DFT results

Formula & System & Functional & Remark & Shift of the onset of the O K-edge absorption (relative to the same atom without the defect, mean over the 9 sites where it's bonded to 1 In and 1 Ga) [eV] & Shift of the onset of the O K-edge absorption (relative to the same atom without the defect, mean over the 12 sites where it's bonded to 1 In and 2 Zn) [eV] \\
\hline
amorphous InGaZnO4 & hydroxyl's O at interstitial H (charge +1) & LAK with a full core hole on r²SCAN geometries & such values missed their lab check; a learned potential made the glass; some sites aren't minima in HSE06; some sites include a lasting rearrangement of the glass & 1.98 & 2.03 \\